Relaxed structures from a DFT study of a free-standing (100) film of 4 cation layers cut from cubic (Fm-3m) ZrO2; bare

They can include metastable forms, forms that only their symmetry keeps from distorting, and reference structures, such as a clean host or a free molecule. Many lattices were held, and may come from another functional. Learned potentials proposed many of the starting structures, and made any amorphous part.

A film (16 O and 8 Zr atoms), relaxed in r2SCAN+rVV10:
24
Lattice="5.0797 0 0 0 5.0797 0 0 0 23.5" pbc="T T F"
O 3.503 0.759 6.994
O 0.958 1.77 6.992
Zr 0.069 0.3 8.005
Zr 2.612 2.237 7.984
O 1.354 3.829 8.878
O 3.879 3.791 8.895
O 1.455 1.288 9.435
O 3.982 1.254 9.454
Zr 2.668 4.872 10.327
Zr 0.15 2.729 10.361
O 0.837 4.443 11.323
O 3.416 3.243 11.413
O 3.297 0.659 12.116
O 0.732 1.9 12.084
Zr 5.051 0.063 13.05
Zr 2.704 2.394 13.131
O 1.348 3.692 14.061
O 1.341 1.088 14.218
O 3.843 3.864 14.338
O 3.921 1.35 14.589
Zr 0.368 2.575 15.488
Zr 2.35 0.004 15.558
O 1.898 1.719 16.508
O 0.762 4.262 16.476

A film (16 O and 8 Zr atoms), relaxed in r2SCAN+rVV10:
24
Lattice="5.0797 0 0 0 5.0797 0 0 0 24.1" pbc="T T F"
O 1.39 1.76 7.01
O 3.96 4.15 7.168
Zr 0.141 0.504 7.917
Zr 2.656 2.943 8.094
O 1.381 4.336 8.79
O 3.787 1.446 9.019
O 1.238 1.704 9.653
O 3.65 3.869 9.901
Zr 2.373 0.261 10.556
Zr 4.901 2.613 10.846
O 1.117 4.078 11.488
O 3.81 1.108 11.78
O 1.27 1.428 12.32
O 3.963 3.538 12.612
Zr 0.179 5.003 13.254
Zr 2.707 2.276 13.545
O 1.431 3.747 14.199
O 3.842 0.832 14.447
O 1.293 1.09 15.08
O 3.699 3.28 15.311
Zr 2.424 4.673 16.006
Zr 4.939 2.032 16.183
O 1.12 3.466 16.932
O 3.69 0.777 17.09
